First-principles data

With mBEEF, we obtain for gallium orthoniobate (#30) (remark: doubtful) a CBM effective mass of 2.75 m_e.
With PBEsol, we obtain for Pd<sub>2</sub>BaS<sub>4</sub> (#11) (+0.8% biaxial strain in the (001) plane) a CBM effective mass of 1.08 m_e.